First-principles data

V3Nb2Cr2 (C2/m) by MACE-MPA-0 (machine-learned potential) -> incompressibility 195 GPa
SiO2 (P6322) by HSE06 -> lattice parameter a 5.079 Å, c-axis length 8.555 Å [measured: a = 5.01 Å (β-tridymite (intermediate))]